Calculated properties

Compound & Space group & System & Method & Remark & Result \\
\hline
GaInS$_3$ & R32 & - & DFT-PBE & - & lowest optical phonon at the zone centre (negative if imaginary) 63.72 cm⁻¹ \\
Al$_2$In$_3$ScY$_2$N$_8$ & Pm & - & DFT-r2SCAN & doubtful: it includes the strain energy of another functional's geometry & formation energy -0.98 eV per atom \\
α-aluminium oxide & R$\bar{3}$c & (10$\bar{1}$1) facet, 6.0 Å film & DFT-PBE & - & mean distance to the nearest neighbour 1.823 Å; distance between the film's outermost nuclei 4.178 Å; shortest distance between two atoms 1.804 Å \\
Sr$_4$As$_2$O & I4/mmm & arsenic-site germanium, 1 in 10 & PET-OMat-S (machine-learned potential) & - & substitution energy 1.98 eV \\
Cd$_5$S$_4$Se & Imm2 & (1 0 0) facet, 6.2 Å film & DFT-r2SCAN & - & calculated band gap 2.13 eV \\
orthorhombic strontium difluoride & - & (0 0 1) facet, 11.1 Å film & DFT (LDA) & doubtful & calculated smallest direct gap 6.951 eV \\
monoclinic KO3Cl & P21/m & neutral K vacancy, 40-atom cell, from the pure elements & MACE-MPA-0 (machine-learned potential) & - & formation energy 3.82 eV \\
LaIrSi-type PtBaAs & - & (0 0 1) facet, 10.1 Å film & DFT-PBEsol & - & mean distance to the nearest neighbour 2.677 Å; distance between the film's outermost nuclei 9.227 Å; shortest distance between two atoms 2.381 Å \\
Sn$_2$Hf$_2$TeS$_3$Se$_4$ & P1 & - & PET-OMat-S (machine-learned potential) & - & bulk modulus 9 GPa \\
SnSi$_2$ & Imm2 & (0 1 0) facet, 6.1 Å film, hydrogen-capped & DFT-PBEsol & - & distance between the film's outermost nuclei other than H 4.005 Å; shortest distance between two atoms other than H 2.343 Å \\
Y$_3$Si$_2$I & P$\bar{3}$m1 & silicon-site antimony, 1 in 8 & DFT-PBE & doubtful: it includes the strain energy of another functional's geometry & substitution energy -1.06 eV \\
anti-Th3P4-type La$_4$Sb$_3$ & - & neutral missing antimony atom, 28-atom cell, La-rich & DFT-r2SCAN & doubtful: it includes the strain energy of another functional's geometry & formation energy 1.05 eV \\
WCoP & Pnma & (0 1 0) facet, 7.5 Å film & DFT-PBE & - & density of states within about 0.2 eV of the Fermi level 0.993 states/eV per atom \\
antimony(III) sulfide & - & nanosheet & PBE0@PBE & - & ionization potential 6.23 eV \\
antifluorite disodium telluride & - & (1 1 1) facet, 8.2 Å film & DFT-r2SCAN & doubtful: it includes the strain energy of another functional's geometry & surface energy 0.21 J/m² \\
hexagonal close-packed yttrium & - & (10$\bar{1}$1) facet, 13.6 Å film & DFT-PBEsol & - & surface energy 1.08 J/m² \\
W$_2$Ti & Cmmm & (0 1 0) facet, 20.2 Å film & DFT-r2SCAN & - & surface energy 2.86 J/m² \\
TiVSi4 & Amm2 & (010) surface, 3.5 Å film & DFT-PBEsol & - & mean distance to the nearest neighbour 2.442 Å; distance between the film's outermost nuclei 2.714 Å; shortest distance between two atoms 2.378 Å \\
Hf2Ag & I4/mmm & Sc substituting for Hf, 10% Sc & DFT-PBEsol & - & density of states within about 0.4 eV of the Fermi level 0.499 states/eV per atom \\
Al$_5$P$_4$Sb & Imm2 & - & PET-MAD-S 1.6 (machine-learned potential) & - & volume 22.1 Å³ per atom \\
MoSeTe & P2$_1$/m & nanosheet, 2 layers & PBE+D3(BJ) & - & work function 4.60 eV \\
anti-CdI2-type dititanium monoxide & - & (10$\bar{1}$0) facet, 10.3 Å film & DFT-PBE & - & density of states within about 0.2 eV of the Fermi level 1.248 states/eV per atom \\
WSnO$_5$ & Pmc2$_1$ & - & DFT-PBEsol & - & formation energy -1.70 eV per atom \\
trisilver arsenide & P6$_3$/mmc & (0001) facet, 7.2 Å film & DFT-r2SCAN & doubtful: it includes the strain energy of another functional's geometry & surface energy 0.72 J/m² \\
Al$_4$AsSb$_3$ & R3m & (11$\bar{2}$0) facet, 10.7 Å film & SCAN & - & electron affinity 4.36 eV \\
In4GaP2As3 & R3m & Te substituting for P (next to 4 In), 16.7% Te & DFT-PBEsol & - & lattice constant a 4.254 Å; lattice constant c 51.54 Å; mean distance from the doped site to its 4 nearest neighbours 2.877 Å; change in volume per atom 3.213 % \\
WGeSi & C2/m & neutral missing silicon atom, 36-atom cell, from the pure elements & DFT-PBEsol & - & formation energy 2.46 eV \\
BiSbSeTe$_2$ & R3m & - & PBE+D3(BJ) & without LO-TO splitting & highest zone-center phonon frequency 172 cm⁻¹ \\
thortveitite-type scandium pyrosilicate & - & - & DFT-PBE & - & formation energy -3.17 eV per atom \\
WVS4 & C2/m & sheet, 1 layer & optB88-vdW & - & density of states within about 0.2 eV of the Fermi level 0.510 states/eV per atom \\
NbTaP$_4$ & Cm & neutral niobium antisite on the tantalum site, 36-atom cell & DFT-PBE & - & mean outward shift of the defect site's first shell of neighbours 0.000 Å; largest shift of a host atom 0.004 Å \\
ReMoS$_4$ & Cm & nanosheet, 3 layers & optB88-vdW & - & calculated band gap 0.00 eV \\